Computed values

AlB3Sb2As2 (Pm) | PBEsol | B2SbAs–Al2SbAs mixing energy (R3m endmembers as reference) 190.2 meV per atom